Simulation summary

Crystal, System, Functional, Nearest-neighbor C-S distance (charge state +4) [angstrom], Nearest-neighbor C-S distance (charge state +3) [angstrom], Nearest-neighbor C-S distance (charge state +1) [angstrom], Nearest-neighbor C-S distance (charge state 0) [angstrom]
wurtzite CdS, C interstitial, DD-RSH-CAM, 1.71, 1.75, 1.58, 1.66